First-principles data

When a shorted capacitor of wurtzite Al0.67Sc0.33N (0001) between Mo(110) electrodes (8 cation planes thick, ordered alloy with zigzag chains of the rarer cation, bcc Mo strained to fit the film, abrupt single-domain model, polarized from bottom to top, with one N vacancy in the layer of cation plane 5 from the bottom, one per 83 Å², neutral cell, planes counted from the interface that the polarization points away from) is calculated with r2SCAN+rVV10 (remark: not checked against measurements), the mean cation Bader charge in cation plane 7 is 2.22 e and the mean cation Bader charge in cation plane 8 is 2.01 e. When a short-circuited NiAl(001)/Ga0.67Sc0.33N(0001)/NiAl(001) capacitor with a wurtzite film and Al-terminated electrodes (8 cation planes thick, ordered alloy with zigzag chains of the rarer cation, CsCl-type NiAl strained to fit the film, abrupt single-domain model, planes numbered from the interface P points away from) is calculated with r2SCAN+rVV10 (remark: not checked against measurements), the mean cation Bader charge in cation plane 7 is 1.69 e and the mean cation Bader charge in cation plane 8 is 1.21 e. We ran r2SCAN+rVV10 on a ferroelectric o-phase (Pca21) ZrO2 (001) layer between two grounded Ti-terminated TiN (111) contacts (8 cation planes thick, rock-salt TiN strained to fit the film, abrupt single-domain model, polarization counted from cubic fluorite, with 1/2 O added and 1/2 H added for each outermost cation at its top interface, polarized toward the top interface, planes counted from the interface that the polarization points away from) (remark: not checked against measurements) and found that its mean cation Bader charge in cation plane 7 is 2.63 e and its mean cation Bader charge in cation plane 8 is 2.28 e. We ran r2SCAN+rVV10 on the Mo/o-ZrO2/Mo stack in short circuit ((001)-oriented Pca2_1 film, (110)-oriented metal) (8 cation planes thick, bcc Mo strained to fit the film, abrupt single-domain model, polarization counted from cubic fluorite, with 1 O added for each outermost cation at its top interface, polarized away from the top interface, planes counted from the interface that the polarization points away from) (remark: not checked against measurements) and found that its mean cation Bader charge in cation plane 7 is 2.67 e and its mean cation Bader charge in cation plane 8 is 2.26 e.